DFT results

Task: estimate the HSE result for the (001) facet of IrNiO4 (space group P2/c) (7.5 Å film).
Answer: ionization potential 6.66 eV